With DFT-r2SCAN, we obtain for an H atom (neighbours In at 1.84 Å (which has 4 O), In at 1.95 Å (5 O); nearest O at 2.53 and 2.68 Å) at an O vacancy holding one H (charge -1; as H on metal; the missing O was bonded to 4 In; nearest metals In at 1.9 Å, In at 2.1 Å, In at 2.4 Å, In at 2.9 Å and Ga at 3.5 Å) in amorphous In-Ga-Zn oxide (In:Ga:Zn = 3:2:1) (remark: such values missed their lab check, which had only other elements; a learned potential made the glass; it may ionize in a larger cell; metals trap two of the electrons, and in HSE06 such forms are almost never as stable as charge +1) a quadrupole coupling C_Q of ²H of 0.057 MHz and a field-gradient asymmetry η of 0.21.
With DFT-HSE06, we obtain for Sc,P-codoped polar orthorhombic HfO<sub>2</sub> (Pca2₁) with 3.12% Sc and 3.12% P on the cation sites (zero stress, single Hf<sub>30</sub>ScPO<sub>64</sub> SQS, single domain, axis 1 ∥ long axis, axis 3 ∥ P (fluorite reference)) (remark: not checked against measurements) a piezoelectric constant e33 of -1.23 C/m², a piezoelectric constant e31 of -2.14 C/m², a piezoelectric constant e32 of -1.55 C/m², a piezoelectric constant e15 of -0.32 C/m² and a piezoelectric constant e24 of 0.50 C/m².